Calculated properties

- GaYS₃ [#62]: MACE-MPA-0+D3(BJ) (machine-learned potential) E_f -1.45 eV atom⁻¹